First-principles data

Compound	Space group	System	Functional	Remark	Result
Bi4Sb2Te9	-	neutral Bi-on-Te antisite (next to 3 Bi) in a sheet, 30-atom cell	PBEsol+D3(BJ)	doubtful	E_vac − EF 5.24 eV
BaSrCoMnO5	No. 47	-	LDA+U	doubtful: it includes the strain energy of another functional's geometry	enthalpy of mixing ΔH_mix from the P4/mmm end members Sr2CoMnO5 and Ba2CoMnO5 -30.15 meV/atom
GeSb2Se4	No. 160	Ga atom occupying a Ge lattice site, 1-in-4 replacement	LDA	doubtful	substitution energy E_sub -0.26 eV
rutile-type PdF2	P42/mnm	(100) surface, 4.8 Å film	vdW-DF-cx	-	E_vac − EF 6.51 eV
In2AlP2Sb	No. 44	neutral P vacancy (next to 2 Al and 2 In), simulation box of 30 atoms	r2SCAN	-	avg. 1NN radial relaxation around the defect (+ outward, − inward) -0.271 Å; maximum atomic displacement in the host lattice 0.646 Å
wurtzite aluminum phosphide	-	neutral F interstitial, aluminum-rich, 36 atoms/cell	PBEsol+D3(BJ)	doubtful: it includes the strain energy of another functional's geometry	defect formation enthalpy ΔHf -2.11 eV
ThRh2	P63/mmc	(10-10) surface, 4.0 Å film	PBEsol	-	N(E) within ~0.2 eV of EF 1.000 states/eV per atom
RbAuO	No. 139	(110) face, slab thickness = 7.0 Å	PBEsol	-	nearest-neighbor distance averaged over all atoms 2.263 Å; film thickness measured between the outermost atomic centers 4.385 Å; shortest interatomic distance 2.022 Å
HfTaC2	No. 123	(110) face, slab thickness = 11.3 Å	PET-OMAD-S (machine-learned potential)	-	γ_surf 1.74 J/m2
ZnPbNP	No. 156	(11-20) face, slab thickness = 7.5 Å	PBEsol	-	nearest-neighbor distance averaged over all atoms 2.105 Å; film thickness measured between the outermost atomic centers 6.721 Å; shortest interatomic distance 1.930 Å
H2CdO2	-	neutral O vacancy in a sheet, 35-atom cell	TPSS	-	calculated max. energy gap near EF 2.723 eV; calculated energy gap between occupied and unoccupied states 2.723 eV
CoNi2Si6	No. 71	(001) face, slab thickness = 5.7 Å	PBEsol	-	γ_surf 1.73 J/m2
ordered AlP0.25As0.75	No. 160	Si atom occupying an Al lattice site (site 1 of 4), +3% (0001) biaxial strain ({111} of the parent cubic lattice), 1 out of 16 replaced	LDA	doubtful: it includes the strain energy of another functional's geometry	substitution energy E_sub 1.66 eV
YScInN3	No. 107	(110) face, slab thickness = 9.4 Å	r2SCAN	-	calculated band gap 1.21 eV
TiSnS3Se	No. 156	neutral Ti-on-Sn antisite defect, 24-atom host supercell, chemical potentials taken from the elemental phases	PET-OMAD-S+D3(BJ) (machine-learned potential)	-	defect formation enthalpy ΔHf -2.22 eV
HfPt3Se8	No. 10	nanosheet, 2 ML	PBE+D3(BJ)	-	E_vac − E_VBM 5.01 eV
ordered W0.5Mo0.5Si2	No. 12	(100) face, slab thickness = 11.7 Å	PBEsol	-	E_vac − EF 4.49 eV
ordered In0.5Ga0.5P	No. 156	(11-20) face, slab thickness = 6.0 Å	PBE+D3	-	electron affinity χ 4.42 eV
ordered Mg0.4Cd0.6Te	No. 8	In atom occupying a Mg lattice site (site 2 of 2), 1-in-6 replacement	r2SCAN	-	substitution energy E_sub 2.05 eV
Pb3Ge8C	No. 6	-	r2SCAN	-	a 7.512 Å; lattice parameter b 4.046 Å; lattice constant c 9.860 Å; lattice angle β of the conventional cell 98.09 degrees
Ti4Al3Si5	No. 8	-	MACE-MPA-0 (machine-learned potential)	-	S-wave velocity of the polycrystalline material 4.767 km s⁻¹; θD from elastic constants 639.8 K
InGa2Sb3	No. 119	-	PBEsol	-	Voigt–Reuss–Hill shear modulus 25.37 GPa; modulus of elasticity (Hill average) 64.69 GPa; elastic constant C11 85.39 GPa; elastic constant C12 22.14 GPa; elastic constant C13 36.22 GPa; elastic constant C33 71.74 GPa
Na2Ga3	I4/mmm	-	PET-MAD-S 1.6 (machine-learned potential)	-	Voigt–Reuss–Hill shear modulus 11.96 GPa; modulus of elasticity (Hill average) 31.96 GPa; elastic constant C11 82.15 GPa; elastic constant C12 17.53 GPa; elastic constant C13 11.35 GPa; elastic constant C33 54.48 GPa
CdGeN2 (cadmium germanium nitride)	No. 156	-	PBEsol	-	a 3.275 Å; lattice constant c 5.775 Å; crystallographic density Dx 6.594 g/cc; nearest-neighbor distance averaged over all atoms 1.924 Å; shortest interatomic distance 1.757 Å